{"compound": "TiNb2CN2", "space_group": "P3m1", "system": "-2.4% uniaxial strain along [11-20]", "method": "PBEsol", "density of states within about 0.2 eV of the Fermi level [states/eV per atom]": 0.422, "energy relative to the unstrained cell [meV/atom]": 6.210, "uniaxial stress, positive in tension [GPa]": -8.550}
{"compound": "rock-salt lead telluride", "space_group": "Fm-3m", "system": "-1.2% uniaxial strain along [001]", "method": "PBEsol", "remark": "doubtful", "mean electronic relative permittivity": 32.18, "long-wavelength refractive index (mean over directions)": 5.673, "measured": "unstrained PbTe (Fm-3m): refractive index 5.64; unstrained PbTe (NaCl type, Fm-3m): electronic permittivity 32.8 (300 K)"}
{"compound": "tantalum", "space_group": "Im-3m", "method": "r2SCAN", "density of states at the Fermi level [states/eV per atom]": 1.219, "mean Fermi velocity [10⁵ m/s]": 6.340, "shear modulus (Hill average) [GPa]": 69.74, "Young's modulus (Hill average) [GPa]": 187.8, "elastic constant C11 [GPa]": 279.8, "elastic constant C12 [GPa]": 165.0, "measured": "shear modulus 69 GPa (0 K), Young's modulus 186 GPa (wire), C11 267 GPa (bcc, single crystal, 298 K), C12 157 GPa (cubic, single crystal, 298 K, adiabatic)"}
{"compound": "Ga5As4Sb", "space_group": "R3m", "method": "PBE", "lattice constant a [Å]": 4.134, "lattice constant c [Å]": 50.65, "density [g/cm³]": 5.118, "mean distance to the nearest neighbour [Å]": 2.504, "shortest distance from As to its first shell of neighbours [Å]": 2.479, "longest distance from As to its first shell of neighbours [Å]": 2.519}